Computed values

Ta3Ni (Pm-3n); r²SCAN; a 5.065 angstrom; volumetric mass density 15.38 g/cm³; average nearest-neighbor distance ⟨dNN⟩ 2.607 angstrom